compound, system, theory, remark, stable charge state across the a-InGaZn₄O₇ band gap [e]
near-interface oxygen vacancy in a-Al₂O₃/a-InGaZn₄O₇, "a-InGaZn₄O₇ side, 2.6 Å from interface 2, site with 3 In nearest neighbors", DFT (r2SCAN), one site in one model; shallow levels aren't counted; a lower structure may be missing, 2
Hf on Zn's site near the interface of amorphous HfO2 on amorphous InGaZn4O7, 2.1 Å into the amorphous InGaZn4O7 from interface 1, DFT (r2SCAN), one site in one model; shallow levels aren't counted, 2